First-principles data

- Si₂₈BC₃₁P₄ (space group P4̄3m): r²SCAN formation energy from the elements -0.22 eV atom⁻¹
- Ti₃Nb₂C₃N₂ (space group R3̄m): r²SCAN formation energy from the elements -1.23 eV atom⁻¹